First-principles data

GFN1-xTB (tight binding) gives InGaAl5PAs6 in #8 a bulk modulus B_0 of 64 GPa.
HSE03 gives a nitrogen-on-oxygen substitution (site 1 of 2) in TiO2 in #74 (biaxial ε_∥ = +3% on (100), 12.5% N) a calculated HOMO-LUMO energy gap ΔE_HL of 1.498 eV, a cell spin magnetic moment of 1 Bohr magnetons and a largest single-site spin moment (m_max) of 0.603 Bohr magnetons.
PBE+D4 predicts that a 2D form of In2Te3 in #166 (2-layer stack) has a work function Φ of 5.21 eV.
HSE06+D4 gives the (11-20) surface of Hg2ZnS2Se in P3m1 (6.2 Å film) an electron affinity (EA) of 4.25 eV.
LDA predicts that MgY2NiCu in #65 has a formation enthalpy of -0.33 eV per atom.
rev-vdW-DF2 predicts that the (001) facet of PdNiSi2 in #11 (5.8 Å slab) has a work function Φ of 4.77 eV.
LDA+U gives the (100) facet of ordered Zr0.5Ti0.5O2 in #51 (7.8 Å slab) (remark: doubtful: it includes the strain energy of another functional's geometry) a surface energy γ of 1.09 J m-2.
PBEsol predicts that 2H-AlN has an a of 3.114 Å, a length of lattice vector c of 4.983 Å, a ρ of 3.253 g/cm3, a nearest-neighbor distance averaged over all atoms of 1.891 Å and an average distance between Al and its 4 nearest neighbours of 1.894 Å. When AlN (P63mc) is measured, a = 3.112 Å (wurtzite) and the density is 3.2 g/cm³ (theoretical density).
PBEsol gives Cu6ZnGe in #187 an a of 5.148 Å and a length of lattice vector c of 4.182 Å.
PBEsol predicts that the (100) facet of CaIn in #139 (3.6 Å slab) has a surface energy γ of 0.97 J m-2.
PBE gives the (11-20) facet of In2BPSb2 in #156 (4.2 Å slab) a surface energy γ of 0.25 J m-2.
LDA gives a 2D form of ordered GaTe0.5Se0.5 in #160 (1-layer-thick film) (remark: doubtful) an electron affinity (EA) of 4.33 eV.
PBE gives a neutral phosphorus-site vacancy (next to 3 B and 1 Ga) in GaBP2 in #160 (28-atom supercell under +1% (0001) biaxial strain ({111} of the parent cubic lattice)) (remark: doubtful) a cell spin magnetic moment of 0.998 Bohr magnetons.
r2SCAN predicts that a neutral Si vacancy (site 1 of 2) in Nb2Si3C5 in Cm (30-atom cell) has a density of states within about 0.4 eV of the Fermi energy of 0.286 states/eV per atom.
rev-vdW-DF2 predicts that the (001) surface of AuSn2 in I4/mmm (6.5 Å film) has a work function Φ of 4.36 eV.
PBE+D3(BJ) predicts that an antimony-on-tin substitution (site 2 of 2) in AuCuSn8 in #21 (doped with 12.5% antimony) has a density of states within about 0.4 eV of the Fermi energy of 0.433 states/eV per atom.